First-principles data

Within DFT-PBEsol, the point defect Vac_La^{×} in rhombohedral AlRh3La2 (R-3m) (calculated in a cell of 24 atoms) is found to have a density of states within about 0.4 eV of the Fermi level of 0.484 states/eV per atom.
Within vdW-DF2, the point defect Vac_Ni^{×} (site 2 of 2) in tetragonal Al4CuNi2Co (P4mm) (calculated in a cell of 32 atoms) is found to have a density of states within about 0.4 eV of the Fermi level of 0.366 states/eV per atom, a spin polarisation near the Fermi level of 5.16 %, a net spin moment of the cell of 1.852 μB and a largest spin moment on one atom of 0.489 μB.
Within hybrid DFT (HSE06), a neutral Bi interstitial in Ir2BiO6 (P-31m) (27-atom cell) (remark: not the ground state) is found to have a density of states within about 0.4 eV of the Fermi level of 0.173 states/eV per atom, a spin polarisation near the Fermi level of 7.57 %, a net spin moment of the cell of 4.002 μB and a largest spin moment on one atom of 0.668 μB.
BaMgAgGa (R3m) was studied in DFT-PBEsol, where its density of states within about 0.4 eV of the Fermi level equals 0.642 states/eV per atom.
Within DFT-PBEsol, a neutral B-on-Ni antisite in LaNi3GaB (P-31m) (36-atom cell) is found to have a density of states within about 0.4 eV of the Fermi level of 0.636 states/eV per atom.
Within vdW-DF3-opt1, TiAu4 (C2/m) is found to have a density of states within about 0.4 eV of the Fermi level of 0.740 states/eV per atom.
Within HSE12s, orthorhombic InCr5V6 (Immm) is found to have a density of states within about 0.4 eV of the Fermi level of 0.618 states/eV per atom.
Within r2SCAN+D3(BJ)-ATM, the point defect Pt_Pd in tetragonal Zn2CuPd (P4/mmm) (1/8 substitution) is found to have a density of states within about 0.4 eV of the Fermi level of 0.306 states/eV per atom.
Within HLE17, Hf5CrN6 (P2/m) is found to have a density of states within about 0.4 eV of the Fermi level of 0.442 states/eV per atom, a spin polarisation near the Fermi level of 36.26 % and a largest spin moment on one atom of 3.454 μB.
The point defect Cd_Zn (site 1 of 3) in orthorhombic InZn4Pt3Sr2 (C222) (1/12 substitution) was studied in hybrid DFT (HSE06), where its density of states within about 0.4 eV of the Fermi level equals 0.318 states/eV per atom.
The point defect Mn_V^{×} in tetragonal Mn3Cr2V (P4/mmm) (calculated in a cell of 24 atoms) was studied in rVV10, where its density of states within about 0.4 eV of the Fermi level equals 1.378 states/eV per atom, its spin polarisation near the Fermi level equals 11.29 %, its net spin moment of the cell equals 3.572 μB and its largest spin moment on one atom equals 2.021 μB.
The point defect Sb_W (next to 6 S) in triclinic VW3S7Te (P1) (1/6 substitution) was studied in r2SCAN+D3(BJ), where its density of states within about 0.4 eV of the Fermi level equals 0.236 states/eV per atom.